Computed values

formula & system & method & remark & result \\
\hline
decomposition of CO$_2$* into CO* and O* over the Mo/Si-terminated (110) facet of MoSi$_2$ in its tetragonal phase & - & RPBE//rev-vdW-DF2 & - & energy barrier for the surface reaction from the adsorbed initial state 0.27 eV; transition-state energy referenced to the vapor-phase reactant 0.26 eV \\
reaction Ru(cyclo[C(CH2CH3)CCHCHCH])(EtCp)* → Ru(EtCp)* + cyclo[C(CH2CH3)CCHCHCH]* on Ru(10-15) & - & r2SCAN+rVV10//rev-vdW-DF2 & the same calculation in rev-vdW-DF2 missed its lab check; the barrier may be too low, as DFT didn't follow the whole path & energy barrier for the surface reaction from the adsorbed initial state 1.05 eV \\
dissociation of adsorbed SiH$_3$SiH into adsorbed SiH$_3$ and SiH on Si-terminated C49 TiSi$_2$(021) (lattice parameters a < c < b) & - & r2SCAN+rVV10//rev-vdW-DF2 & the same calculation in rev-vdW-DF2 missed its lab check & energy barrier for the surface reaction from the adsorbed initial state 0.49 eV \\
the reaction MoHCp2* → MoH(Cp)* + (Cp)* on Si-terminated Mo3Si(110) & - & RPBE//rev-vdW-DF2 & - & energy barrier for the surface reaction from the adsorbed initial state 0.39 eV \\
reaction chd* → cyclo[CH2CHCHCHCHCH]* + H* on N/Ti-terminated TiN(100) & chd: 1,3-cyclohexadiene & rev-vdW-DF2 & this method missed its lab check & energy barrier for the surface reaction from the adsorbed initial state 1.03 eV; transition-state energy referenced to the vapor-phase reactant 0.24 eV \\
BH$_2$OC(CH$_3$)(CHC(CH$_3$)(O))* → BH$_2$* + acac* on Ir(211) & acac: acetylacetonate & RPBE//rev-vdW-DF2 & a bond is so stretched that an adsorbate may be little more than its pieces; the barrier may be far too high, as the path may not begin at the reactant's lowest pose; the saddle is mainly another motion than the bond's breaking; further bonds break past the saddle & energy barrier for the surface reaction from the adsorbed initial state 0.97 eV \\
reaction TiCpCl* → TiCl* + (Cp)* on Si-terminated TiSi(210) (axes b < c < a) & - & optB88-vdW//rev-vdW-DF2 & the same calculation in rev-vdW-DF2 missed its lab check; DFT didn't follow the whole path & energy barrier for the surface reaction from the adsorbed initial state 1.64 eV \\
CH$_3$CHCH$_2$* → CH$_2$CHCH$_2$* + H* on the Si-terminated CoSi$_2$(111) surface & - & optB88-vdW//rev-vdW-DF2 & the same calculation in rev-vdW-DF2 missed its lab check & energy barrier for the surface reaction from the adsorbed initial state 0.60 eV; transition-state energy referenced to the vapor-phase reactant 0.07 eV \\
reaction Ta((CH3)3CN)(N(CH3)2)3(NH)* → Ta((CH3)3CN)(HN(CH3)2)(N(CH3)2)2N* on N-terminated ε-TaN(10-11) & - & RPBE//rev-vdW-DF2 & - & energy barrier for the surface reaction from the adsorbed initial state 1.35 eV \\
decomposition of adsorbed Al(Me-amd)Cl$_2$ into adsorbed Al(Me-amd)Cl and one chlorine adatom on the Al/Rh-terminated (110) surface of RhAl & Me-amd: N,N'-dimethylacetamidinate & optB88-vdW//rev-vdW-DF2 & the same calculation in rev-vdW-DF2 missed its lab check & energy barrier for the surface reaction from the adsorbed initial state 0.10 eV; transition-state energy referenced to the vapor-phase reactant -1.76 eV \\
the reaction Al(C2H5)2(acac)* → Al(C2H5)2* + acac* on Al/Co-terminated CoAl(110) & acac: acetylacetonate & rev-vdW-DF2 & this method missed its lab check; the program warned about an electronic state; DFT didn't follow the whole path & energy barrier for the surface reaction from the adsorbed initial state 0.92 eV; transition-state energy referenced to the vapor-phase reactant -0.99 eV \\
CH$_3$CH$_2$CH(ads) → CH$_3$CH$_2$C(ads) + H(ads) on CoSi(100) with mixed Co/Si termination & - & RPBE//rev-vdW-DF2 & - & energy barrier for the surface reaction from the adsorbed initial state 0.84 eV \\
reaction Al(N(CH3)2)(Cp)* → Al(N(CH3)2)* + (Cp)* on Al-terminated γ-TiAl(110) & - & RPBE//rev-vdW-DF2 & - & energy barrier for the surface reaction from the adsorbed initial state 0.68 eV \\
reaction Ni(tmeda)* → Ni(CH3N(CH2)CH2CH2N(CH3)CH3)* + H* on Al/Ni-terminated NiAl(110) & tmeda: tetramethylethylenediamine & rev-vdW-DF2 & this method missed its lab check; the barrier may be too low, as DFT didn't follow the whole path & energy barrier for the surface reaction from the adsorbed initial state 0.95 eV \\
reaction Rh(C2H4)2(Cp)* → Rh(C2H4)2* + (Cp)* on Rh(111) & - & RPBE//rev-vdW-DF2 & the path may rise further; only an estimate, as no saddle converged; the reactant is unbound in this method, so this means little & energy barrier for the surface reaction from the adsorbed initial state 0.46 eV \\
decomposition of adsorbed CH$_3$OH to adsorbed CH$_3$ and adsorbed OH on Mo(110) with 10.7 preadsorbed F atoms per nm² & simulation cell of 1.12 nm² in the surface plane & RPBE//rev-vdW-DF2 & the layer rearranges into a lower form than its reference; the layer has a lower arrangement that the search missed; counts from the reactant's rearranged layer; the top may be too high, as its layer is in a higher form than the reactant's & energy barrier for the surface reaction from the adsorbed initial state 1.26 eV \\
CHNH$_2$(ads) → CHNH(ads) + H(ads) on Al-terminated θ-phase CuAl$_2$(001) & - & RPBE//rev-vdW-DF2 & - & energy barrier for the surface reaction from the adsorbed initial state 1.46 eV \\
the reaction BOH* → OH* + B* on W(110) & - & rev-vdW-DF2 & this method missed its lab check & energy barrier for the surface reaction from the adsorbed initial state 1.23 eV \\
reaction Ru(Cp)* → Ru(cyclo[CCHCHCHCH])* + H* on Ru/Si-terminated CsCl-type RuSi(110) & - & r2SCAN+rVV10//rev-vdW-DF2 & the same calculation in rev-vdW-DF2 missed its lab check & energy barrier for the surface reaction from the adsorbed initial state 1.54 eV \\
hydrogen loss from adsorbed C$_2$H$_5$ (C$_2$H$_5$* → C$_2$H$_4$* + H*) on the Ni/Si-terminated NiSi(010) slab with bulk axes b < a < c & - & optB88-vdW//rev-vdW-DF2 & the same calculation in rev-vdW-DF2 missed its lab check & energy barrier for the surface reaction from the adsorbed initial state 1.39 eV \\
reaction Ni(cyclo[C(CHCH3)CHCHCHCH])* → Ni* + cyclo[C(CHCH3)CHCHCHCH]* on Ni-terminated δ-Ni2Si(100) (axes b < a < c) & - & r2SCAN+rVV10//rev-vdW-DF2 & the same calculation in rev-vdW-DF2 missed its lab check & energy barrier for the surface reaction from the adsorbed initial state 1.02 eV \\
splitting of chemisorbed Al(CH$_3$) into a aluminum adatom and adsorbed CH$_3$ on Al$_3$Sc(111) with a mixed aluminum/scandium termination & - & RPBE//rev-vdW-DF2 & a stray imaginary mode, so a lower structure may lie near & energy barrier for the surface reaction from the adsorbed initial state 1.39 eV \\
the reaction CH3C(O)CHC(CH2)O* → CH3CCHC(CH2)O* + O* on Si-terminated NiSi2(111) & - & rev-vdW-DF2 & this method missed its lab check & energy barrier for the surface reaction from the adsorbed initial state 0.95 eV \\
SiBr$_2$CH$_3$* → CH$_3$* + SiBr$_2$* on Si-terminated NbSi$_2$(10$\bar{1}$2) & - & r2SCAN+rVV10//rev-vdW-DF2 & the same calculation in rev-vdW-DF2 missed its lab check & energy barrier for the surface reaction from the adsorbed initial state 1.01 eV \\